DFT results

compound & space group & case & method & result & observed \\
\hline
CsHo$_2$Te$_3$ & R3m & - & linear response in r²SCAN & e-ph coupling parameter λ from the r²SCAN meta-GGA 0.34 & - \\
As$_2$SSc$_3$ & P6$_3$/mmc & - & DFT (r2SCAN) & G-modulus 61 GPa; elastic modulus (E) 151 GPa & - \\
Li$_8$Sb & P$\bar{3}$m1 & (20$\bar{2}$1) facet & DFT (r2SCAN) & work function 2.59 eV & - \\
Bi$_2$S$_3$ (bismuth sulfide) & P$\bar{3}$m1 & - & hybrid DFT (HSE06) & calculated minimum direct band gap 1.36 eV & Bi2S3 (Pnma): smallest direct gap 1.7 eV (electrodeposited film) \\
ScGa2RhO6 & P-1 & - & DFT (r2SCAN) & density ρ 5.59 g cm⁻³; ΔE vs. competing phases 31 meV per atom; crystal binding energy relative to isolated atoms 5.43 eV per atom & - \\
CuPd$_5$Zn$_3$ & P$\bar{3}$1m & - & DFT (r2SCAN) & E$_{form}$ -0.47 eV per atom & - \\
Cs$_2$STe$_2$ & Pnma & - & r²SCAN+rVV10 & calculated minimum direct band gap 1.20 eV & - \\
SrLaRhRuO6 & Pm & double counting: following, bands: r2scan, kelvin: 600 & r²SCAN+DMFT at 600 K, paramagnetic, with an assumed rate for phonons & DMFT resistivity in the paramagnetic state at 600 K 6992 micro-ohm cm; S(600 K) from paramagnetic DMFT 19 μV/K & - \\
WO$_3$ (tungsten trioxide) & P6$_3$/m & - & r²SCAN+U & density ρ 6.24 g cm⁻³; ΔE vs. competing phases 138 meV per atom & WO3 (P21/c): density 7.16 g/cm³ \\
MoO$_6$Sc$_3$ & R$\bar{3}$ & (21$\bar{3}$1) facet & r²SCAN+U & surface energy 1.45 J m-2 & - \\
YB2C2 & P4/mbm & - & DFT (r2SCAN) & magnetic moment 0.00 Bohr magnetons per atom & - \\
Sb$_2$Sn$_7$Te$_2$ & R$\bar{3}$m & - & DFT (PBEsol) & magnetic moment 0.00 Bohr magnetons per atom & - \\
Pd5Cu2In2 & P4/mmm & (110) surface & DFT (r2SCAN) & work function 4.46 eV & - \\
Al$_4$MgN$_{10}$Ti$_5$ & P3m1 & spin-orbit: if heavy & isotropic Eliashberg theory in r²SCAN & superconducting transition temperature from isotropic Eliashberg theory 18.4 K & - \\
AlCdF$_7$Mn & P2$_1$/m & - & r²SCAN+U & volume per atom 13.9 Å³/atom & - \\
AsMnNi & F$\bar{4}$3m & - & DFT (PBEsol) & intrinsic (phonon-limited) resistivity along the easy transport direction at 300 K 14.12 micro-ohm cm; mean spin polarization of the phonon-limited electrical conductivity 100 %; absolute value of the average spin polarisation of the phonon-limited current 100 %; maximum current spin polarization in any direction (electron–phonon scattering only) 100 % & - \\